Computed values

Within MS1, MgCdZn2S4 in R3m is found to have an electron band mass of 0.21 m₀.